First-principles data

Crystal & Symmetry & Theory & Remark & Average DOS within approximately ±0.2 eV of the Fermi level [states/eV per atom] & Fermi velocity averaged over the Fermi surface [10⁵ m/s] \\
\hline
indium & Fm-3m & optB88-vdW & doubtful: the k-mesh, or the interpolation on it, may be too coarse & 0.433 & 14.30 \\
CuAuO2 & R-3m & GGA-PBEsol & - & 0.464 & 3.415 \\